First-principles data

* amorphous GaZnO_x (Ga/Zn = 1/5), Zn atom (bonded to 3 O; to 4 O without the defect; 1.73 Å from the defect) at an O vacancy (charge 0; the missing O was bonded to 4 Zn; nearest metals Zn at 1.6 Å, Zn at 1.7 Å, Zn at 1.7 Å, Zn at 1.9 Å and Zn at 3.7 Å): LAK on r2SCAN geometries (remark: such values missed their lab check; a learned potential made the glass) quadrupole coupling C_Q of ⁶⁷Zn 18.5 MHz
* amorphous InZnO_x (In/Zn = 1/3), Zn atom (bonded to 4 O; 3.18 Å from the defect) at an O vacancy (charge 0; the missing O was bonded to 2 In and 2 Zn; nearest metals Zn at 1.6 Å, In at 2.0 Å, Zn at 2.2 Å, In at 2.6 Å and Zn at 2.7 Å): DFT-r2SCAN (remark: such values missed their lab check; a learned potential made the glass; it may ionize in a larger cell) quadrupole coupling C_Q of ⁶⁷Zn 15.8 MHz, field-gradient asymmetry η 0.08
* amorphous InGaZnO4 of low density (4.75 g/cm³), Zn atom (bonded to 4 O at 1.93 to 2.05 Å), defect-free, quenched sample 1: HSE06 on r2SCAN geometries (remark: such values missed their lab check; a learned potential made the glass) quadrupole coupling C_Q of ⁶⁷Zn -16.7 MHz
* amorphous InZnO_x (In/Zn = 5/1), Zn atom (bonded to 4 O; 3.99 Å from the defect) at an O vacancy holding one H (charge -1; as H on metal; the missing O was bonded to 3 In; nearest metals In at 1.9 Å, In at 2.0 Å, In at 2.4 Å, In at 2.7 Å and Zn at 4.0 Å): LAK on r2SCAN geometries (remark: such values missed their lab check; a learned potential made the glass; the structure isn't a minimum in HSE06; it may ionize in a larger cell; metals trap two of the electrons, and in HSE06 such forms are almost never as stable as charge +1) quadrupole coupling C_Q of ⁶⁷Zn -18.9 MHz
* amorphous In-Zn oxide (In:Zn = 1:5), Zn atom (bonded to 4 O; 3.60 Å from the defect) at an O vacancy holding one H (charge +1; as H on metal; the missing O was bonded to 3 In; nearest metals In at 2.1 Å, In at 2.2 Å, In at 2.9 Å, In at 3.5 Å and Zn at 3.6 Å): LAK on r2SCAN geometries (remark: such values missed their lab check; a learned potential made the glass) quadrupole coupling C_Q of ⁶⁷Zn -16.5 MHz
* amorphous InGaZnO_x (In/Ga/Zn molar ratio 5/1/6), Zn atom (bonded to 4 O; to 5 O without the defect; 2.93 Å from the defect) at an O vacancy (charge 0; the missing O was bonded to 1 In and 3 Zn; nearest metals In at 1.5 Å, Zn at 1.5 Å, Zn at 2.4 Å, Zn at 2.9 Å and In at 3.5 Å): LAK on r2SCAN geometries (remark: such values missed their lab check; a learned potential made the glass; it may ionize in a larger cell) quadrupole coupling C_Q of ⁶⁷Zn -32.3 MHz
* amorphous InGaZnO_x (In/Ga/Zn molar ratio 3/2/1), Zn atom (bonded to 4 O; 3.75 Å from the defect) at an O vacancy holding one H (charge +1; as H on metal; the missing O was bonded to 3 In and 1 Ga; nearest metals Ga at 2.1 Å, In at 2.2 Å, In at 2.3 Å, In at 2.6 Å and Zn at 3.6 Å): LAK on r2SCAN geometries (remark: such values missed their lab check; a learned potential made the glass) quadrupole coupling C_Q of ⁶⁷Zn 25.2 MHz
* amorphous InGaZnO_x (In/Ga/Zn molar ratio 2/1/3), Zn atom (bonded to 5 O; to 4 O without the defect; 3.57 Å from the defect) at an O vacancy (charge +2; the missing O was bonded to 2 In, 1 Ga and 1 Zn; nearest metals In at 2.2 Å, Ga at 2.3 Å, In at 2.3 Å, Zn at 2.9 Å and Zn at 3.4 Å): LAK on r2SCAN geometries (remark: such values missed their lab check; a learned potential made the glass; includes a lasting rearrangement of the glass) quadrupole coupling C_Q of ⁶⁷Zn -32.9 MHz